First-principles data

gas-phase electron-impact dissociative ionization e + CoBr(CO) → CoBr⁺ + CO + 2e by CCSD(T)//ωB97X-D3(BJ) (remark: not checked against measurements) -> minimum energy thermochemically required for the reaction at 0 K 10.43 eV
appearance of H⁺ from gaseous S(O)H under electron impact (co-products: SO + 2 e⁻) by r2SCAN-D4//ωB97X-D3(BJ) (remark: not checked against measurements) -> minimum energy thermochemically required for the reaction at 0 K 16.02 eV
gas-phase dissociative electron attachment e⁻ + GeH3(NMe2) → GeH3 + NMe2⁻ by ωB97M-V//ωB97X-D3(BJ) (remark: not checked against measurements) -> minimum energy thermochemically required for the reaction at 0 K 2.51 eV
gas-phase ion-pair formation e⁻ + Si(CH2tBu)F3 → SiF3⁻ + CH2tBu⁺ (rearranged) + e⁻ by ωB97M-V//ωB97X-D3(BJ) (remark: not checked against measurements) -> minimum energy thermochemically required for the reaction at 0 K 8.14 eV
loss of F⁻ from CFBr on gas-phase electron attachment to leave neutral CBr by CCSD(T)//ωB97X-D3(BJ) (remark: not checked against measurements) -> minimum energy thermochemically required for the reaction at 0 K 1.59 eV
gas-phase electron-impact dissociative ionization e + Mo(CO)4(PF3) → Mo(CO)3(PF3)⁺ + CO + 2e by ωB97M-V//ωB97X-D3(BJ) (remark: not checked against measurements; far from the other functionals) -> minimum energy thermochemically required for the reaction at 0 K 9.36 eV
the gas-phase ion-pair formation e⁻ + MgMeCl → MgCl⁺ + CH3⁻ + e⁻ by CCSD(T)//ωB97X-D3(BJ) (remark: not checked against measurements) -> minimum energy thermochemically required for the reaction at 0 K 10.39 eV
the gas-phase dissociative ionization e⁻ + RhCl2Br → RhCl2⁺ + Br + 2 e⁻ by r2SCAN-D4//ωB97X-D3(BJ) (remark: not checked against measurements; a ground state's spin is unsure) -> minimum energy thermochemically required for the reaction at 0 K 11.57 eV
gas-phase dissociative ionization e⁻ + SiCl(NMe2)3 → SiCl(NMe2)2 + NMe2⁺ + 2 e⁻ by PBE0-D3(BJ)//ωB97X-D3(BJ) (remark: not checked against measurements; a ground state's spin is unsure; the ion is taken intact, though it has a lower isomer) -> minimum energy thermochemically required for the reaction at 0 K 12.66 eV
dissociative ionization of gas-phase SnH2I by electron impact to give SnHI⁺ + H + 2e⁻ by CCSD(T)//ωB97X-D3(BJ) (remark: not checked against measurements) -> minimum energy thermochemically required for the reaction at 0 K 10.31 eV
gas-phase dissociative ionization e⁻ + GeMe3(NC4H8) → GeMe2(NC4H8) + CH3⁺ + 2 e⁻, ligand: pyrrolidino by r2SCAN-D4//ωB97X-D3(BJ) (remark: not checked against measurements) -> minimum energy thermochemically required for the reaction at 0 K 13.14 eV
EI fragmentation WF5(NH2) + e⁻ → [NH2]⁺ + WF5 + 2e⁻ (gas phase) by ωB97M-V//ωB97X-D3(BJ) (remark: not checked against measurements) -> minimum energy thermochemically required for the reaction at 0 K 14.34 eV
the gas-phase ion-pair formation e⁻ + SO2Cl → SOCl⁺ + O⁻ + e⁻ by B2GP-PLYP-D3(BJ)//ωB97X-D3(BJ) (remark: not checked against measurements) -> minimum energy thermochemically required for the reaction at 0 K 11.68 eV
gas-phase dissociative electron attachment e⁻ + Hdmae → NMe2 + CH2CH2OH⁻, parent molecule: 2-dimethylaminoethanol by r2SCAN-D4//ωB97X-D3(BJ) (remark: not checked against measurements) -> minimum energy thermochemically required for the reaction at 0 K 2.54 eV
the gas-phase dissociative ionization e⁻ + Rh(MeCp)(CO) → Rh(CO) + MeCp⁺ + 2 e⁻ by PBE0-D3(BJ)//ωB97X-D3(BJ) (remark: not checked against measurements; a ground state's spin is unsure) -> minimum energy thermochemically required for the reaction at 0 K 10.80 eV
gas-phase ion-pair formation e⁻ + Mg(OMe)2 → Mg(OMe)⁺ + OCH3⁻ + e⁻ by ωB97M-V//ωB97X-D3(BJ) (remark: not checked against measurements) -> minimum energy thermochemically required for the reaction at 0 K 9.87 eV
EI fragmentation BCl(OH)2 + e⁻ → [OH]⁺ + BCl(OH) + 2e⁻ (gas phase) by PBE0-D3(BJ)//ωB97X-D3(BJ) (remark: not checked against measurements) -> minimum energy thermochemically required for the reaction at 0 K 19.07 eV
gas-phase ion-pair formation e⁻ + AlCl2(OSiMe3) → AlCl2⁻ + OSiMe3⁺ (rearranged) + e⁻ by ωB97M-V//ωB97X-D3(BJ) (remark: not checked against measurements) -> minimum energy thermochemically required for the reaction at 0 K 9.27 eV
loss of Cl⁻ from InCl2(NH3) on gas-phase electron attachment to leave neutral InCl(NH3) by ωB97M-V//ωB97X-D3(BJ) (remark: not checked against measurements) -> minimum energy thermochemically required for the reaction at 0 K -1.25 eV
the gas-phase dissociative ionization e⁻ + MoOBr3 → MoBr3 + O⁺ + 2 e⁻ by B2GP-PLYP-D3(BJ)//ωB97X-D3(BJ) (remark: not checked against measurements) -> minimum energy thermochemically required for the reaction at 0 K 20.09 eV
the gas-phase dissociative electron attachment e⁻ + Sn(OH)2 → Sn(OH)⁻ + OH by B2GP-PLYP-D3(BJ)//ωB97X-D3(BJ) (remark: not checked against measurements) -> minimum energy thermochemically required for the reaction at 0 K 3.31 eV
the gas-phase dissociative ionization e⁻ + Si(allyl)Cl3 → SiCl3 + allyl⁺ + 2 e⁻ by ωB97M-V//ωB97X-D3(BJ) (remark: not checked against measurements) -> minimum energy thermochemically required for the reaction at 0 K 11.38 eV
ion-pair process e⁻ + TiF4(NH3) → [TiF4]⁻ + [NH3]⁺ + e⁻ (gas phase) by PBE0-D3(BJ)//ωB97X-D3(BJ) (remark: not checked against measurements) -> minimum energy thermochemically required for the reaction at 0 K 9.18 eV
the gas-phase dissociative electron attachment e⁻ + CrOBr2 → CrBr2 + O⁻ by B2GP-PLYP-D3(BJ)//ωB97X-D3(BJ) (remark: not checked against measurements; spin-contaminated) -> minimum energy thermochemically required for the reaction at 0 K 3.50 eV